GGA-PBE gives HfTi3Si4 in Pmmm (-2.25% uniaxial strain along [001]) a D(E) averaged from about 0.2 eV below to about 0.2 eV above EF of 0.530 states/eV per atom. r²SCAN gives orthorhombic Ru3Ni in Pmmm (at a pressure of 7.5 GPa) a D(E) averaged from about 0.2 eV below to about 0.2 eV above EF of 1.112 states/eV per atom and an average Fermi velocity of 4.046 10⁵ m/s. LDA gives SbBP2 in P-3m1 a D(E) averaged from about 0.2 eV below to about 0.2 eV above EF of 0.277 states/eV per atom. GGA-PBE gives cubic TiMo in Pm-3m a D(E) averaged from about 0.2 eV below to about 0.2 eV above EF of 1.776 states/eV per atom and an average Fermi velocity of 4.095 10⁵ m/s.